DFT results

Formula  Space group  Theory  Result
LaIr2As2(1 1 2) surface  P4/nmm  RPBE  RPBE adsorption energy of N 0.47 eV; RPBE adsorption energy of O 0.13 eV; RPBE adsorption energy difference E_ads(N) − E_ads(O) 0.34 eV
CrB  Cmcm  r²SCAN  largest local moment 0.59 Bohr magnetons; saturation magnetisation μ_0M_s 0.00 T; absolute value of the spin polarization at E_F 0.0 %; energy by which FM order is favored over the best competing order -8 meV per magnetic atom